full-Heusler MnNi₂Sb, (110) surface plane, 8.4 Å film / r²SCAN+rVV10 / mean density of states in a window of roughly ±0.2 eV centred on EF: 0.567 states/eV per atom / spin polarisation in the vicinity of the Fermi level: -22.14 % / largest local spin magnetic moment μ_spin: 4.128 Bohr magnetons
chromium monoboride, slab model of the (001) surface, about 9 Å thick, with Nb for the outermost Cr / r2SCAN meta-GGA / mean density of states in a window of roughly ±0.2 eV centred on EF: 0.628 states/eV per atom
CaBGeP, (100) film, about 8 Å thick (on the ordered crystal's own axes), with Pb for the outermost Ge / r2SCAN meta-GGA (remark: doubtful) / mean density of states in a window of roughly ±0.2 eV centred on EF: 0.469 states/eV per atom
monoclinic Ta₂TiW₃ (P2/m), (100) surface plane, 11.2 Å film / DFT (PBE) / mean density of states in a window of roughly ±0.2 eV centred on EF: 1.171 states/eV per atom
tetragonal CuLaOSb (P4/nmm) / revPBE / mean density of states in a window of roughly ±0.2 eV centred on EF: 0.383 states/eV per atom
orthorhombic ordered PtGe₀.₅Si₀.₅ (Pmma), (100) surface plane, 9.9 Å film / RPBE / mean density of states in a window of roughly ±0.2 eV centred on EF: 0.182 states/eV per atom
cubic Ir₃Mo (Pm-3m), (111) surface plane, 6.7 Å film / LDA (VWN) / mean density of states in a window of roughly ±0.2 eV centred on EF: 0.693 states/eV per atom
trigonal Fe₂Mn (P-3m1), (0001) surface plane, 7.3 Å film / DFT (PBE) (remark: doubtful) / mean density of states in a window of roughly ±0.2 eV centred on EF: 1.400 states/eV per atom / spin polarisation in the vicinity of the Fermi level: -7.33 % / largest local spin magnetic moment μ_spin: 2.732 Bohr magnetons
AuCu3-type In₃Y, (111) surface plane, 8.1 Å film / DFT (PBE) (remark: doubtful) / mean density of states in a window of roughly ±0.2 eV centred on EF: 0.654 states/eV per atom
orthorhombic N₂TaW (Imm2), (100) surface plane, 4.4 Å film / DFT (PBEsol) / mean density of states in a window of roughly ±0.2 eV centred on EF: 0.881 states/eV per atom
rutile chromium(IV) oxide / DFT (PBEsol) / mean density of states in a window of roughly ±0.2 eV centred on EF: 0.258 states/eV per atom / spin polarisation in the vicinity of the Fermi level: 100 % / largest local spin magnetic moment μ_spin: 1.717 Bohr magnetons
hexagonal BrPV (P6₃mc) / r²SCAN+rVV10 / mean density of states in a window of roughly ±0.2 eV centred on EF: 0.533 states/eV per atom / spin polarisation in the vicinity of the Fermi level: -48.89 % / largest local spin magnetic moment μ_spin: 0.592 Bohr magnetons
tetragonal CuRu₂Ti (P4/mmm), (110) surface plane, 6.5 Å film / DFT (PBE) / mean density of states in a window of roughly ±0.2 eV centred on EF: 1.130 states/eV per atom
Cr3TaCN3 (P3m1), (11-20) surface, 4.1 Å film / r2SCAN meta-GGA (remark: doubtful) / mean density of states in a window of roughly ±0.2 eV centred on EF: 0.721 states/eV per atom
orthorhombic ordered Zr₀.₅Ti₀.₅Si₂ (Amm2) / optB88-vdW / mean density of states in a window of roughly ±0.2 eV centred on EF: 0.219 states/eV per atom
MgCd3, (111) film, about 10 Å thick, with In for the outermost Cd / DFT (PBEsol) (remark: doubtful) / mean density of states in a window of roughly ±0.2 eV centred on EF: 0.358 states/eV per atom
tetragonal NZr₂ (P4₂/mnm) / r²SCAN+rVV10 / mean density of states in a window of roughly ±0.2 eV centred on EF: 0.443 states/eV per atom
monoclinic I₂N₂NbW (Cm), ultrathin sheet, 2 layers / PBE+D3(BJ) / mean density of states in a window of roughly ±0.2 eV centred on EF: 0.402 states/eV per atom
CrSn2, (0001) film, about 10 Å thick, with Mo for the outermost Cr / DFT (PBE) / mean density of states in a window of roughly ±0.2 eV centred on EF: 0.752 states/eV per atom / spin polarisation in the vicinity of the Fermi level: 0.52 % / largest local spin magnetic moment μ_spin: 2.676 Bohr magnetons
NaFeAs (P4/nmm) / DFT-LDA / mean density of states in a window of roughly ±0.2 eV centred on EF: 0.513 states/eV per atom
CsCl-type AlRu, (110) surface plane, 4.2 Å film / r2SCAN meta-GGA / mean density of states in a window of roughly ±0.2 eV centred on EF: 1.360 states/eV per atom
trigonal N₃V₂Zr (P-3m1) / DFT (PBEsol) / mean density of states in a window of roughly ±0.2 eV centred on EF: 0.676 states/eV per atom
ScRuGe (P-62m), (10-10) surface, 5.9 Å film / DFT-LDA / mean density of states in a window of roughly ±0.2 eV centred on EF: 0.852 states/eV per atom
monoclinic Mo₃SeTe₇W (Pm), ultrathin sheet, 2 layers / rev-vdW-DF2 / mean density of states in a window of roughly ±0.2 eV centred on EF: 0.304 states/eV per atom